Task: estimate the RPBE//r2SCAN+rVV10 result for the etch step *IrF5 + *F → IrF6(g) (the Ir is an adatom, and takes F from the terrace) on Ir(111) with 1.0 F per nm² on its terrace (1.02 nm² cell) (remark: not checked against measurements; the open-shell product is less sure).
Answer: reaction energy including product desorption 1.06 eV and ΔE_des of the volatile product from its most stable adsorbed configuration located 1.03 eV

Task: estimate the rev-vdW-DF2 result for Zn(acac)* → Zn* + acac* on the Co(0001) surface (acac: acetylacetonate) (remark: this method puts whole depositions too far uphill).
Answer: reaction energy for separately adsorbed reactants and products -0.17 eV